DFT results

compound  space group  method  largest atomic magnetic moment [μ_B]  saturation magnetic polarisation Js [T]  abs((N_↑ − N_↓)/(N_↑ + N_↓)) at EF [%]  energetic preference for ferromagnetism over the lowest-lying alternative ordering [meV per magnetic atom]
NaNi2S2  Amm2  r2SCAN+rVV10  1.02  0.00  0.0  -2